First-principles data

compound	space group	method	work function [eV]
TiTa$_2$(310) surface	P4$_2$/mnm	r2SCAN meta-GGA	3.89